Calculated properties

compound & symmetry & system & theory & calculated band gap [eV] & lab value \\
\hline
monoclinic C$_8$H$_6$N$_2$S$_6$ & No. 14 & at 0.5 GPa & HSE06+D3 & 1.13 & - \\
trigonal ordered Mg$_{0.5}$Cd$_{0.5}$Se & No. 164 & - & HSE & 1.62 & - \\
tetragonal Ba$_2$Pt$_4$CuGe$_3$ & No. 115 & fixed Ba$_2$Au$_4$CuGe$_3$ cell & LDA & 0.00 & - \\
cubic LiBa$_4$Ta$_3$O$_{12}$ & No. 229 & - & mBJ & 4.15 & - \\
orthorhombic C$_3$H$_5$P$_3$O$_8$ & No. 36 & - & mTASK & 6.50 & - \\
trigonal ordered PbSe$_{0.8}$Te$_{0.2}$ & No. 156 & - & TASK & 1.70 & - \\
monoclinic RhSi & No. 12 & - & PBEsol+DMFT & 0.00 & - \\
hexagonal Ta$_6$FeP$_2$ & No. 189 & - & vdW-DF-cx & 0.00 & - \\
orthorhombic Au$_2$CdGeS$_4$ & No. 31 & under biaxial strain of -0.8% in the (100) plane & HSE & 2.03 & - \\
hexagonal Ba$_6$AlSbAs & No. 174 & - & HSE & 0.00 & - \\
trigonal Y$_3$PBi$_2$ & No. 164 & - & r²SCAN & 0.00 & - \\
hexagonal Mo$_3$GaC$_2$ & No. 194 & fixed Cr$_3$GaC$_2$ cell & HSE & 0.00 & - \\
cubic IrBiSe & No. 198 & uniaxial [111] strain of +1.6%, laterally clamped & HSE & 1.13 & - \\
Ag3O2 & R-3m & - & r²SCAN-L & 0.00 & - \\
orthorhombic InAl$_3$N$_2$As$_2$ & No. 35 & - & LDA & 0.00 & - \\
Sn4BiAs2 & P1 & - & BEEF-vdW & 0.00 & - \\
SrGaTaS5 & C2/c & - & r²SCAN & 0.48 & - \\
trigonal Hf$_2$NiCu$_3$AlGa & No. 156 & under biaxial strain of +0.75% in the (0001) plane & GGA-PBEsol & 0.00 & - \\
monoclinic Al$_2$SSe$_2$ & No. 9 & - & DD-RSH-CAM & 4.18 & - \\
rhombohedral LaCrS$_3$ & No. 148 & - & r²SCAN & 0.72 & - \\
α-TeO2 & P41212 & +2% uniaxial strain along [001], other dimensions held & r²SCAN & 3.40 & unstrained TeO2 (α, P41212): optical gap 3.75 eV \\
triclinic MgPb$_3$TeSe$_3$ & No. 1 & fixed MgCd$_3$TeSe$_3$ cell & GGA-PBEsol & 0.00 & - \\
monoclinic C$_6$H$_6$N$_2$OS$_2$ & No. 4 & at 0.5 GPa & r²SCAN+D3(BJ)-ATM & 1.91 & - \\
rhombohedral HgZn$_4$S$_2$Te$_3$ & No. 160 & under biaxial strain of +0.5% in the (0001) plane & r²SCAN & 0.00 & - \\
cubic HfZrOsCo & No. 216 & - & r²SCAN & 0.00 & - \\
tetragonal V$_4$Co$_4$Zn$_3$Cu & No. 107 & fixed V$_4$Ru$_4$Zn$_3$Cu cell & GGA-PBEsol & 0.00 & - \\
orthorhombic K$_2$BaIrO$_5$ & No. 71 & - & LAK & 0.00 & - \\
orthorhombic AuS$_2$I & No. 20 & - & HSE06+D3 & 1.22 & - \\
HfTa2Ge2 & P4/mbm & -1% uniaxial strain along [110] & r²SCAN+SOC & 0.00 & - \\
cubic CSe$_2$ & No. 205 & - & evGW0@PBEsol & 4.50 & - \\
Pb3CdS4 & P-43m & - & HSE & 1.30 & - \\
tetragonal Cs$_2$ScI$_5$ & No. 123 & uniaxial [001] strain of +1.5%, laterally clamped & DSH & 4.68 & - \\